First-principles data

formula  case  method  remark  Cl 2p3/2 BE (vs. E$_{vac}$ of the adsorbate-free surface, one-point calibration to experiment) [eV]
ZnO(10$\bar{1}$0) (wurtzite, clean surface)  Cl atom (in Cl3Si; bonded to Si; Cl-Si 2.07 Å; one of 2 alike) of the adsorbed product of the step Si2Cl6 → SiCl3* + SiCl3* (SiCl3 = trichlorosilyl), at a coverage of 0.75/nm²  r²SCAN ΔSCF on r²SCAN+rVV10 geometries  its lab check passed, but had no case like this; the product may have lower forms  204.56